At the HSE06+D3(BJ)-ATM level, the (10$\bar{1}$0) facet of scandium indium nitride (Sc$_{2}$InN$_{3}$) (P$\bar{3}$m1, #164) (11.1 Å thick layer) shows a calculated smallest direct gap of 0.895 eV.

According to PBE, B20 PtAl (P213) (remark: doubtful) has a density of states within about 0.4 eV of the Fermi level of 0.183 states/eV per atom.

According to PBEsol, the (110) surface of zinc-blende GaN (F-43m) (6.4 Å film) has an ionization potential of 5.87 eV. Measurements on GaN (P63mc) find an ionisation energy of 7.5 eV (p-type; sum of electron affinity and band gap).

According to PBEsol, a (10$\bar{1}$0) slab of NiAs (nickel arsenide) (roughly 9 Å in thickness, outermost As sites occupied by P) has a calculated band gap of 0.00 eV.

At the revTPSS level, sodium zirconium molybdenum oxide (Na$_{2}$ZrMoO$_{6}$) (R3, #146) (remark: doubtful) shows a hole mass (harmonic mean over directions) of 3.275 m_e.

At the optB88-vdW level, the (111) surface of δ-TiH2 (Fm-3m) (5.1 Å film) shows a work function of 4.36 eV.

At the r2SCAN level, fluorite-type lutetium dihydride(110) surface (8.8 Å thick layer) shows a density of states within about 0.2 eV of the Fermi level of 0.203 states/eV per atom.

According to PW91, 2H-tantalum(IV) sulfide has a density of states within about 0.2 eV of the Fermi level of 0.748 states/eV per atom.

At the LDA level, FeB-type titanium monosilicide(100) surface (Pnma, #62) (6.5 Å thick layer) (remark: doubtful) shows a work function of 3.16 eV.

At the PBEsol level, AlGa3N4 (Cm) shows a volume of 11.1 Å³ per atom.

According to r2SCAN, Ga$_{3}$As$_{2}$PO$_{12}$ (C2, #5) has an energy of formation of -1.87 eV per atom.

According to LDA, hexagonal silver(I) oxide(11$\bar{2}$0) surface (7.7 Å thick layer) has a work function of 5.52 eV.